Simulation summary

At the r2SCAN meta-GGA level, rock-salt zinc monosulfide [Fm-3m, cubic] shows a magnetic moment of 0.00 μB per atom. At the r2SCAN meta-GGA level, the (10-2) face of triclinic BaHf6N9 [P-1, triclinic] shows a surface energy of 1.13 J/m^2. At the HSE06 hybrid DFT level, monoclinic GdY2Sc3O6(O2)3 [Cm, monoclinic] shows a calculated band-gap energy of 5.40 eV. According to r2SCAN meta-GGA, Pb2Ta2O7 [R-3m] has a cell volume per atom of 13.6 A^3/atom. According to r2SCAN meta-GGA, orthorhombic ZrWSi [Pnma, orthorhombic] has a bulk modulus of 200 GPa. At the r2SCAN+U level, Li4Co5Ge3O16 [P2] shows a bulk modulus of 166 GPa. At the r2SCAN+rVV10 level, monoclinic PdHfF8 [C2/c, monoclinic] shows a cell volume per atom of 12.5 A^3/atom. According to r2SCAN meta-GGA, cubic Cs2KYH6 [Fm-3m, cubic] (gap: HSE06, wavelength: 589, thickness: 500) has a calculated Kane energy at the minimum direct band gap of 1.80 eV.